First-principles data

formula; space group; functional; result
EuGe3I8; P3m1, no. 156; r2SCAN+rVV10; "electron occupation of the 5p subshell per iodine atom 5.1; centre of gravity of the occupied I 5p states with respect to the top of the valence band -3.77 eV"
MoBaSbO6; P312, no. 149; r2SCAN+U; "hull distance 70 meV atom⁻¹; mass density 5.32 g/cc; heat of formation with spin-orbit effects included -2.243 eV per atom"
MnFe5; Amm2; r2SCAN; site-projected magnetic moment of Mn 3.54 Bohr magnetons
Yb2Rb2SbAs; P4mm, no. 99; r2SCAN+rVV10 shifted to the HSE06 gap; "static index of refraction (electronic only) 2.54; high-frequency relative permittivity 6.47; refractive index at 589 nm 3.02; optical anisotropy Δn in the long-wavelength limit 0.103; birefringence at 589 nm 0.297; threshold energy for direct absorption of 1 per micrometer 1.68 eV"
Pd5NiS; P4/mmm, no. 123; r2SCAN; calculated bandgap 0.0 eV
Ti2PdPtCu2In2; P-4m2; r2SCAN; "interband ε2 at 0.5 eV 2.6; interband ε2 at 0.75 eV 22; interband ε2 at 1 eV 48; interband ε2 at 1.25 eV 39; interband ε2 at 1.5 eV 22; interband ε2 at 2 eV 13"
GaPtNb2; Pmmm, no. 47; r2SCAN; "Re εr at 633 nm wavelength 4.7; absorptive part ε2 of the complex permittivity for 633 nm light 26"
γ-Zn8Cu5; -; r2SCAN; "electron occupation of the 3d subshell per copper atom 9.8; Cu 3d-band center vs. EF (occupied states) -3.39 eV; electron occupation of the 3d subshell per zinc atom 10; Zn 3d-band center vs. EF (occupied states) -7.74 eV"